Calculated properties

When a neutral Ni vacancy (next to 3 Lu, 4 Sb and 1 Sc) in LuScNi2Sb2 (space group R3m) (24-atom cell) is calculated with r²SCAN, the average outward displacement of the defect's nearest neighbors is -0.037 Å and the maximum host-atom displacement is 0.141 Å.
When a neutral O vacancy (next to 2 Ti) in BaTiO3 (space group Pm) (30-atom cell) is calculated with GGA-PBEsol (remark: doubtful: the cells may differ in a second way, such as a distortion that only some of them made, so their differences needn't come from the stated change), the average outward displacement of the defect's nearest neighbors is 0.138 Å and the maximum host-atom displacement is 0.196 Å.
When a neutral Mg-on-Si antisite in Mg2SnSiN4 (space group I-4) (40-atom cell) is calculated with GGA-PBEsol, the average outward displacement of the defect's nearest neighbors is 0.267 Å and the maximum host-atom displacement is 0.268 Å.
We ran GGA-PBEsol on a neutral P vacancy (site 3 of 5) in Ga6P5As (space group P3m1) (48-atom cell) and found that its average outward displacement of the defect's nearest neighbors is -0.159 Å and its maximum host-atom displacement is 0.424 Å.